Calculated properties

* orthorhombic AuRh$_{3}$ in Cmmm, no. 65: LAK theoretical electronic band gap 0.00 eV
* monoclinic Sr$_{3}$TeS$_{6}$ in C2/m, no. 12: DFT (LDA) theoretical electronic band gap 0.00 eV
* orthorhombic ordered GeSe$_{0.5}$Te$_{0.5}$ in Pmn2$_{1}$, no. 31, under biaxial strain of +2.4% in the (010) plane: evGW0@r2SCAN theoretical electronic band gap 1.18 eV
* orthorhombic strontium molybdate(IV), +2.25% shear, axes [100] and [001]: hybrid DFT (HSE06) (remark: doubtful) theoretical electronic band gap 0.00 eV
* tetragonal aluminum selenide in I4$_{1}$md, no. 109: GW (G0W0 from r2SCAN) theoretical electronic band gap 4.16 eV [measured: Al2Se3 (defect wurtzite, P63mc): band gap = 3.1 eV (300 K)]
* W2B in I4/mcm, -0.75% uniaxial strain along [001]: hybrid DFT (HSE06) theoretical electronic band gap 0.00 eV [measured: unstrained W2B (I4/mcm): band gap = 0 eV (a metal, no gap)]
* rhombohedral Sn$_{6}$InCu in R-3, no. 148, uniaxial [1-100] strain of -3.6%: DFT-PBEsol theoretical electronic band gap 0.00 eV
* tetragonal ordered In$_{0.5}$Al$_{0.5}$Te in I-42d, no. 122: TASK theoretical electronic band gap 2.29 eV
* Mg3Au2Zn in Cmmm, -2% uniaxial strain along [010]: TM theoretical electronic band gap 0.00 eV
* triclinic CsB$_{3}$S$_{5}$ in P1, no. 1: r2SCAN50 theoretical electronic band gap 6.15 eV
* rhombohedral Ag$_{4}$HgAs$_{2}$ in R-3m, no. 166: vdW-DF-cx theoretical electronic band gap 0.00 eV
* rhombohedral Ga$_{4}$AlNSb$_{4}$ in R3m, no. 160: DFT-PBEsol theoretical electronic band gap 0.00 eV
* orthorhombic TaLu$_{2}$LaO$_{7}$ in Cmcm, no. 63: SCAN+rVV10 theoretical electronic band gap 3.91 eV
* La2Cu2AlInGa4 in Pmm2, +1.5% biaxial strain in the (100) plane, other dimensions held: hybrid DFT (HSE06) theoretical electronic band gap 0.00 eV
* orthorhombic CuCaSrN in Cmcm, no. 63: HISS+SOC theoretical electronic band gap 0.00 eV
* SnGeS2 in R-3m: hybrid DFT (HSE06) theoretical electronic band gap 0.00 eV